Calculated properties

- TiAl₂ (I4/mmm), Hg-on-Al substitution, 1/18 substitution: r2SCAN substitution energy 0.77 eV
- ordered ZnS₀.₈Te₀.₂ (I4̄), (100) surface, slab thickness = 4.3 Å: HSE06 surface energy per unit area 0.68 J/m²
- Fe3Al (P63/mmc): PBEsol density of states N(E) averaged over approximately EF ± 0.2 eV 0.815 states/eV per atom, spin polarization near EF 5.22 %, highest spin magnetic moment among all atomic sites 2.161 Bohr magnetons; vs observed: Fe3Al (DO3, Fm-3m): ordered moment 2.18 μB (for Fe, 300 K, Fe_II site, spin moment, corrected to perfect atomic order)
- caesium bromide (CsBr), thin (101̄0)-oriented layer, ca. 13 Å thick, outermost cesium exchanged for rubidium: r2SCAN electron affinity (EA) 0.75 eV
- LiSrBi (Pnma), (100) surface, 4.0 Å film: MVS electron affinity (EA) 1.06 eV
- InGaSeTe (R3m), neutral In vacancy (next to 1 Ga and 3 Te), 32 atoms per supercell: MS0 (remark: doubtful: the moment doesn't fit the electron count, so bands are partly filled on this k-mesh) computed occupied-unoccupied gap 0.000 eV
- Ag3Al (C2/c), (001) surface, 9.4 Å film: HSEsol (remark: doubtful) density of states N(E) averaged over approximately EF ± 0.2 eV 0.266 states/eV per atom
- W₃MoS₃Se₅ (Pm), Sb-on-Mo substitution, 1/4 substitution: r2SCAN+rVV10 substitution energy 5.01 eV
- La₂NiZnO₆ (C2/m), neutral La vacancy, 40-atom supercell, elemental reference states: r2SCAN+rVV10 (remark: doubtful: it includes the strain energy of another functional's geometry) defect formation enthalpy ΔHf 13.94 eV
- Cd₇S₃SeTe₃ (Cm), I-on-Te substitution (site 1 of 3), 1/9 substitution: HSE06 (remark: doubtful) computed maximum bandgap in the neighbourhood of the Fermi energy 0.454 eV
- W₃Mo₂Ge₂Si₈ (C2/m), (001) surface, slab thickness = 11.4 Å: r2SCAN+D3(BJ)+SOC density of states N(E) averaged over approximately EF ± 0.2 eV 0.429 states/eV per atom
- NiGaSn2O6 (R3): r2SCAN+rVV10 (remark: doubtful: it includes the strain energy of another functional's geometry) E_f -1.66 eV/atom
- MnCo₂Sn₃ (Cmmm): PBEsol net magnetic moment μ 0.52 Bohr magnetons per atom
- In₄P₂AsSb (P3m1), (112̄0) surface, slab thickness = 8.6 Å: PBEsol electron affinity (EA) 3.91 eV
- Sr₃Al₂SnGe (Imm2), (100) surface, slab thickness = 8.7 Å: r2SCAN+D3(BJ)-ATM WF 3.32 eV
- Ba₂TlPCl₂ (P6̄m2): r2SCAN a-axis length 4.498 Å, c 11.93 Å
- V₂CS₂ (R3̄m), Bi-on-S substitution, 1/14 substitution: HSE06+D3(BJ) density of states N(E) averaged over approximately EF ± 0.4 eV 0.274 states/eV per atom
- CsK2HSe2O8 (Cm): PBEsol E_f -1.32 eV/atom
- ZrCo2Ni4, (101) film, about 11 Å thick (on the ordered crystal's own axes): PBEsol a-axis length 5.990 Å, unit cell dimension b 7.557 Å, average nearest-neighbor distance 2.361 Å, thickness between the outermost atoms 9.441 Å
- Mg₂Ir₂Ga (P4/mbm): PBEsol density of states N(E) averaged over approximately EF ± 0.4 eV 0.231 states/eV per atom
- Y₂Ag₂Sn (P4/mbm), (100) surface, slab thickness = 11.4 Å: r2SCAN density of states N(E) averaged over approximately EF ± 0.2 eV 0.728 states/eV per atom
- Ti₂Ag (I4/mmm): SG4 density of states N(E) averaged over approximately EF ± 0.4 eV 0.819 states/eV per atom
- BaZnIn₃ (I4mm), neutral B interstitial defect, 25 atoms per supercell: MS0 density of states N(E) averaged over approximately EF ± 0.4 eV 0.324 states/eV per atom
- InAl3P2As2 (Cm), (010) surface, 6.0 Å film: HSE06 surface energy per unit area 0.86 J/m²